Calculated properties

In5Sn2 (C2/m), (001) surface, 7.4 Å film / DFT-HSE06 / calculated band-gap energy 0.0 eV